First-principles data

rock-salt PbSe (Fm3̄m), Cl in an interstitial position
functional: HSE06 hybrid DFT
remark: the guest may have taken a host atom's site
closest chlorine–selenium distance, charge state +1: 2.83 Å